Simulation summary

* KScS2 [R-3m]: DFT-r2SCAN K/G 1.54, speed of longitudinal sound waves 6.11 km/s, transverse elastic wave velocity vt 3.61 km/s, mean sound velocity vm 4.00 km/s, Debye temperature (ΘD) 418 K, minimum lattice contribution to the thermal conductivity 0.92 W m⁻¹ K⁻¹